Simulation summary

rutile-type RuO₂ (001) surface, 20.1 Å film | DFT-PBEsol | work function Φ 4.39 eV [experimental value: RuO2 (P42/mnm): work function = 4.95 eV (uniformly oxidised above 600 C)]